Calculated properties

Formula & Space group & Theory & Energy of mixing from SiO2 and GeO2 in the I-42d structure [meV/atom] \\
\hline
SiGeO4 & I-4 & SCAN+rVV10 & 12.75 \\